compound	space group	method	density of states within about 0.2 eV of the Fermi level [states/eV per atom]	shear modulus (Hill average) [GPa]	Young's modulus (Hill average) [GPa]	elastic constant C11 [GPa]	elastic constant C12 [GPa]	elastic constant C13 [GPa]
AgCu2Cl4	I-4	DFT-PBEsol	1.035	6.86	18.20	21.97	15.25	15.26